formula; system; functional; remark; thermochemical threshold at 0 K [eV]
gas-phase dissociative electron attachment e⁻ + BCpMe2 → BMe2 + Cp⁻; -; B2GP-PLYP-D3(BJ)//ωB97X-D3(BJ); not checked against measurements; 1.81
the gas-phase dissociative electron attachment e⁻ + GeMe2(OMe)2 → GeMe(OMe)2 + CH3⁻; -; CCSD(T)//ωB97X-D3(BJ); not checked against measurements; 3.47
gas-phase dissociative electron attachment e⁻ + triaz → (CH3)2CHNNNC(CH3)2⁻ + H; parent molecule: the neutral radical of the 1,3-diisopropyltriazenido ligand; CCSD(T)//ωB97X-D3(BJ); not checked against measurements; 1.40
the gas-phase dissociative electron attachment e⁻ + Se(NH2)(NEt2) → Se(NEt2) + NH2⁻; -; ωB97M-V//ωB97X-D3(BJ); not checked against measurements; 1.52
gas-phase dissociative electron attachment e⁻ + InMe2(NC4H8) → InMe2 + NC4H8⁻; ligand: pyrrolidino; CCSD(T)//ωB97X-D3(BJ); not checked against measurements; 2.17
gas-phase dissociative electron attachment e⁻ + GeCl3(hfac) → GeCl2(hfac) + Cl⁻; hfac: hexafluoroacetylacetonato; r2SCAN-D4//ωB97X-D3(BJ); not checked against measurements; -0.78
the gas-phase dissociative electron attachment e⁻ + CoCp(thf) → Co(thf)⁻ (as loosely held pieces) + Cp; thf: tetrahydrofuran; B2GP-PLYP-D3(BJ)//ωB97X-D3(BJ); not checked against measurements; 3.01
gas-phase dissociative electron attachment e⁻ + Se(OH)(OtBu) → Se(OtBu) + OH⁻; -; CCSD(T)//ωB97X-D3(BJ); not checked against measurements; 1.11
the gas-phase ion-pair formation e⁻ + ScCl2(OSiMe3) → ScCl2⁺ + OSiMe3⁻ + e⁻; -; CCSD(T)//ωB97X-D3(BJ); not checked against measurements; 10.18
the gas-phase dissociative electron attachment e⁻ + Fe(C2Me2)(CO)4 → Fe(C2Me2)(CO)3⁻ + CO; C2Me2: 2-butyne; B2GP-PLYP-D3(BJ)//ωB97X-D3(BJ); "not checked against measurements; the double hybrid and the other functionals disagree; spin-contaminated"; 0.96
the gas-phase dissociative ionization e⁻ + GeCl2(OMe2) → GeCl(OMe2) + Cl⁺ + 2 e⁻; -; CCSD(T)//ωB97X-D3(BJ); not checked against measurements; 17.01
the gas-phase dissociative ionization e⁻ + Hf(NMe2)2 → Hf(NMe2) + NMe2⁺ (rearranged) + 2 e⁻; -; CCSD(T)//ωB97X-D3(BJ); not checked against measurements; 9.80